amorphous InGaZnO_x (In/Ga/Zn molar ratio 1/3/2), Ga atom (bonded to 4 O; 2.51 Å from the defect) at interstitial H (charge -1; as a hydroxyl; nearest metals Ga at 2.4 Å, Ga at 2.5 Å, Ga at 2.5 Å, Ga at 2.7 Å and In at 3.3 Å) | HSE06 on r2SCAN geometries (remark: such values missed their lab check; a learned potential made the glass; it may ionize in a larger cell; metals trap two of the electrons, and in HSE06 such forms are almost never as stable as charge +1) | ⁷¹Ga QCC (C_Q): -34.1 MHz